Calculated properties

At the r²SCAN level, an In atom (bonded to 6 O; to 4 O without the defect; 2.63 Å from the defect) at interstitial H (charge -1; as a hydroxyl; nearest metals Ga at 2.4 Å, In at 2.6 Å, In at 2.8 Å, Ga at 2.8 Å and In at 2.8 Å) in low-density amorphous InGaZnO4 (5.53 g/cm³) (remark: such values missed their lab check, which had only other elements; a learned potential made the glass; the structure isn't a minimum in HSE06; metals trap two of the electrons, and in HSE06 such forms are almost never as stable as charge +1; includes a lasting rearrangement of the glass) shows a ¹¹⁵In nuclear quadrupole coupling constant (C_Q) of 174 MHz and an electric field gradient asymmetry parameter of 0.64.